pair of neutral F and Cr atoms in vacuum, lowest electronic state found, spin-unrestricted | scalar-relativistic r2SCAN | expectation value of S² (0.125 Å apart): 3.75 | expectation value of S² (0.15 Å apart): 3.75 | expectation value of S² (0.2 Å apart): 0.77 | expectation value of S² (0.25 Å apart): 0.76 | expectation value of S² (0.3 Å apart): 0.76 | expectation value of S² (0.35 Å apart): 0.77
pair of neutral Rb and Tc atoms in vacuum, lowest electronic state found, spin-unrestricted | scalar-relativistic r2SCAN (remark: the basis may hold a barely bound electron too tightly) | expectation value of S² (0.35 Å apart): 2.00
pair of neutral O and La atoms in vacuum, lowest electronic state found, spin-unrestricted | scalar-relativistic r2SCAN | expectation value of S² (1.2 Å apart): 0.75 | expectation value of S² (1.3 Å apart): 0.75 | expectation value of S² (1.4 Å apart): 0.75 | expectation value of S² (1.5 Å apart): 0.75
an isolated pair of neutral Y and Nb atoms, lowest electronic state found, spin-unrestricted | scalar-relativistic r2SCAN (remark: the basis may hold a barely bound electron too tightly) | expectation value of S² (0.35 Å apart): 1.00
pair of neutral Si and Mn atoms in vacuum, lowest electronic state found, spin-unrestricted | scalar-relativistic r2SCAN | expectation value of S² (1.6 Å apart): 4.02 | expectation value of S² (1.8 Å apart): 4.47 | expectation value of S² (2 Å apart): 4.97
pair of neutral Ni and Au atoms in vacuum, lowest electronic state found, spin-unrestricted | scalar-relativistic r2SCAN | expectation value of S² (0.35 Å apart): 0.75 | expectation value of S² (0.4 Å apart): 0.75 | expectation value of S² (0.45 Å apart): 0.76 | expectation value of S² (0.5 Å apart): 0.76 | expectation value of S² (0.6 Å apart): 0.76 | expectation value of S² (0.7 Å apart): 0.76
an isolated pair of neutral Na and Ca atoms, lowest electronic state found, spin-unrestricted | scalar-relativistic r2SCAN | expectation value of S² (2.6 Å apart): 0.78 | expectation value of S² (2.8 Å apart): 0.78 | expectation value of S² (3 Å apart): 0.78 | expectation value of S² (3.25 Å apart): 0.78
an isolated pair of neutral K and Pd atoms, lowest electronic state found, spin-unrestricted | scalar-relativistic r2SCAN | expectation value of S² (1.2 Å apart): 0.75 | expectation value of S² (1.3 Å apart): 0.75 | expectation value of S² (1.4 Å apart): 0.75 | expectation value of S² (1.5 Å apart): 0.75 | expectation value of S² (1.6 Å apart): 0.75 | expectation value of S² (1.8 Å apart): 0.75
pair of neutral Sc and Cu atoms in vacuum, lowest electronic state found, spin-unrestricted | scalar-relativistic r2SCAN | expectation value of S² (0.2 Å apart): 6.01 | expectation value of S² (0.25 Å apart): 2.01 | expectation value of S² (0.3 Å apart): 2.01 | expectation value of S² (0.35 Å apart): 0.49 | expectation value of S² (0.4 Å apart): 0.00 | expectation value of S² (0.45 Å apart): 0.00
an isolated pair of neutral B and Lu atoms, lowest electronic state found, spin-unrestricted | scalar-relativistic r2SCAN | expectation value of S² (0.15 Å apart): 6.00 | expectation value of S² (0.2 Å apart): 6.00 | expectation value of S² (0.25 Å apart): 2.00 | expectation value of S² (0.3 Å apart): 2.00 | expectation value of S² (0.35 Å apart): 0.00 | expectation value of S² (0.4 Å apart): 0.00
pair of neutral B and I atoms in vacuum, lowest electronic state found, spin-unrestricted | scalar-relativistic r2SCAN | expectation value of S² (1.1 Å apart): 0.00 | expectation value of S² (1.2 Å apart): 0.00 | expectation value of S² (1.3 Å apart): 0.00 | expectation value of S² (1.4 Å apart): 0.00 | expectation value of S² (1.5 Å apart): 0.00 | expectation value of S² (1.6 Å apart): 0.00
an isolated pair of neutral Fe and Pd atoms, lowest electronic state found, spin-unrestricted | scalar-relativistic r2SCAN | expectation value of S² (1.3 Å apart): 2.02 | expectation value of S² (1.4 Å apart): 6.02 | expectation value of S² (1.5 Å apart): 6.03 | expectation value of S² (1.6 Å apart): 6.04 | expectation value of S² (1.8 Å apart): 6.05 | expectation value of S² (2 Å apart): 6.08
pair of neutral I and Ir atoms in vacuum, lowest electronic state found, spin-unrestricted | scalar-relativistic r2SCAN | expectation value of S² (1.5 Å apart): 2.01 | expectation value of S² (1.6 Å apart): 2.02 | expectation value of S² (1.8 Å apart): 2.02 | expectation value of S² (2 Å apart): 2.02 | expectation value of S² (2.2 Å apart): 2.02
an isolated pair of neutral Rh and Sb atoms, lowest electronic state found, spin-unrestricted | scalar-relativistic r2SCAN | expectation value of S² (0.35 Å apart): 6.02 | expectation value of S² (0.4 Å apart): 6.02 | expectation value of S² (0.45 Å apart): 2.01 | expectation value of S² (0.5 Å apart): 3.01 | expectation value of S² (0.6 Å apart): 1.02 | expectation value of S² (0.7 Å apart): 2.01
pair of neutral Cd and Hg atoms in vacuum, lowest electronic state found, spin-unrestricted | scalar-relativistic r2SCAN | expectation value of S² (0.9 Å apart): 2.01 | expectation value of S² (1 Å apart): 2.01 | expectation value of S² (1.1 Å apart): 2.02 | expectation value of S² (1.2 Å apart): 2.01 | expectation value of S² (1.3 Å apart): 2.02 | expectation value of S² (1.4 Å apart): 2.01
pair of neutral C and Ag atoms in vacuum, lowest electronic state found, spin-unrestricted | scalar-relativistic r2SCAN | expectation value of S² (0.15 Å apart): 0.76 | expectation value of S² (0.2 Å apart): 3.75 | expectation value of S² (0.25 Å apart): 3.75 | expectation value of S² (0.3 Å apart): 3.75 | expectation value of S² (0.35 Å apart): 3.75 | expectation value of S² (0.4 Å apart): 3.76